First-principles data

According to transition-state theory on HSE06-D3(BJ)//r2SCAN+rVV10, tris(acetylacetonato)ruthenium adsorbed on a full inhibitor layer of bis(dimethylamino)dimethylsilane (bound by SiMe2(NMe2)2 + H* → SiC4H12N* + C2H7N; 2.1 per nm²), less one molecule per cell, on OH-terminated amorphous SiO2 (4.1 OH nm⁻²) (1.45 nm² periodic slab, gas held at 10 Pa) (remark: not checked against measurements; one patch of a glass that a learned potential made; the reference layer relaxed to a lower form; the slab has a lower form; with estimated vibrations) has a common logarithm of the fraction of sites occupied by the intact molecule at equilibrium at 250 °C, disregarding reactions of -3.5.